Calculations on HfZrTiPd2Ni2As4 (space group No. 6) with r²SCAN yield a ρ of 8.669 g cm⁻³, a nearest-neighbor distance averaged over all atoms of 2.472 Å, a unit-cell parameter a of 6.444 Å, a b lattice parameter of 3.824 Å, a unit-cell parameter c of 7.366 Å and a β (conventional cell) of 90.78 °.